Within r2SCAN+rVV10, rhombohedral CdLaLiTeO6 (R3, no. 146) is found to have a ΔE_f of -2.15 eV atom⁻¹.

monoclinic MoLa3As5 (P21/c, no. 14) was studied in r2SCAN+rVV10, where its ΔE_f equals -1.24 eV atom⁻¹.

tetragonal Nb2MgN4 (I-42d, no. 122) was studied in r²SCAN, where its ΔE_f equals -1.12 eV atom⁻¹.

orthorhombic erbium manganite (Pnma, no. 62) was studied in r2SCAN+U, where its ΔE_f equals -3.08 eV atom⁻¹.

rhombohedral AlBe3ScC3 (R3m, no. 160) was studied in r²SCAN, where its ΔE_f equals -0.40 eV atom⁻¹.

Within r²SCAN, hexagonal SnZn3O5 (P63/mmc, no. 194) (spin polarization neglected) is found to have a ΔE_f of -1.55 eV atom⁻¹.

Within r²SCAN, tetragonal TiMnN (P4/nmm, no. 129) is found to have a ΔE_f of -1.26 eV atom⁻¹.

Within r²SCAN, triclinic Ru2Ni2La2PbSrO12 (P-1, no. 2) is found to have a ΔE_f of -2.10 eV atom⁻¹.

Au2CSe (P1) was studied in r2SCAN+rVV10, where its ΔE_f equals 0.00 eV atom⁻¹.

orthorhombic RuFe2P4 (Pmn21, no. 31) was studied in r2SCAN+rVV10, where its ΔE_f equals -0.50 eV atom⁻¹.

Sn2GeAs4 (P-1) was studied in r2SCAN+rVV10, where its ΔE_f equals -0.05 eV atom⁻¹.

Within r²SCAN, TiTa3C (P21/m) is found to have a ΔE_f of -0.39 eV atom⁻¹.

trigonal CoZn3O4 (P3m1, no. 156) was studied in r2SCAN+U, where its ΔE_f equals -1.59 eV atom⁻¹.

Within r²SCAN, orthorhombic Pt4Ge5 (Pnma, no. 62) is found to have a ΔE_f of -0.41 eV atom⁻¹.

orthorhombic Mn3CoO4 (Amm2, no. 38) was studied in r2SCAN+U, where its ΔE_f equals -1.74 eV atom⁻¹.

Within r²SCAN, RbTiCdAs2 (Pbcm) is found to have a ΔE_f of -0.54 eV atom⁻¹.